First-principles data

- Ru(0001), with a quarter layer of O in hcp hollows (2×2), Cl atom (bonded to Si; one of 3 alike) of intact adsorbed Si2Cl6, coverage 0.99 per nm²: PBEsol ΔSCF on r2SCAN+rVV10 geometries (remark: its lab check passed, but had no case like this; at best metastable, as a reacted form is lower) Cl 2p3/2 XPS peak position on a Fermi-referenced binding-energy scale calibrated with one measured line 199.11 eV